Task: estimate the PBEsol on r2SCAN geometries result for F on O's site (2.7 Å into the monoclinic HfO2(001) from the electrode's outer plane; nearest its centre are F at 0.0 Å, Hf at 2.1 Å and Hf at 2.1 Å) in a stack of monoclinic HfO2(001) slab confined between the (001) faces of two Ti3AlC electrodes (remark: atoms' shifts narrowly missed their lab check; one small model of the interface; atoms move off their sites; the stack's own moments are left out).
Answer: defect-induced initial-state Hf 4f core-level shift for one atom 3.6 Å from the defect center 0.00 eV, defect-induced initial-state Hf 4f core-level shift for one atom 3.7 Å from the defect center -0.16 eV, defect-induced initial-state O 1s core-level shift for one atom 3.7 Å from the defect center 0.05 eV and defect-induced initial-state Al 2p core-level shift for one atom 3.8 Å from the defect center 0.00 eV